NH$_{4}$In(HPO$_{3}$)$_{2}$ (P6$_{3}$mc, no. 186)
functional: r²SCAN+rVV10
remark: has imaginary modes
lowest phonon frequency ω$_{min}$ (imaginary shown as negative): -339 cm^-1
ω$_{max}$: 3471 cm^-1
highest LO phonon frequency at Γ: 3471 cm^-1

K$_{4}$CaU$_{3}$O$_{12}$ (Im$\bar{3}$m, no. 229)
functional: r2SCAN meta-GGA
remark: has imaginary modes
lowest phonon frequency ω$_{min}$ (imaginary shown as negative): -32 cm^-1
ω$_{max}$: 814 cm^-1

Sr2HfS4 (P21/m)
functional: r²SCAN+rVV10
remark: has imaginary modes
lowest phonon frequency ω$_{min}$ (imaginary shown as negative): -61 cm^-1
ω$_{max}$: 429 cm^-1
highest LO phonon frequency at Γ: 429 cm^-1

Zn4InAs3 (R-3m)
functional: r2SCAN meta-GGA
remark: has imaginary modes
lowest phonon frequency ω$_{min}$ (imaginary shown as negative): -43 cm^-1
ω$_{max}$: 230 cm^-1

LaMoO$_{5}$ (P2$_{1}$/c, no. 14)
functional: r2SCAN meta-GGA
remark: has imaginary modes
lowest phonon frequency ω$_{min}$ (imaginary shown as negative): -48 cm^-1
ω$_{max}$: 968 cm^-1

Sr$_{3}$Sn$_{2}$O$_{7}$ (I4/mmm, no. 139)
functional: r2SCAN meta-GGA
remark: has imaginary modes
lowest phonon frequency ω$_{min}$ (imaginary shown as negative): -128 cm^-1
ω$_{max}$: 814 cm^-1
highest LO phonon frequency at Γ: 778 cm^-1

LaNb$_{4}$O$_{6}$ (P4/mmm, no. 123)
functional: r2SCAN meta-GGA
remark: has imaginary modes
lowest phonon frequency ω$_{min}$ (imaginary shown as negative): -104 cm^-1

Hg3SiSe2F6 (P-3m1)
functional: r²SCAN+rVV10
remark: has imaginary modes
lowest phonon frequency ω$_{min}$ (imaginary shown as negative): -55 cm^-1
ω$_{max}$: 756 cm^-1
highest LO phonon frequency at Γ: 756 cm^-1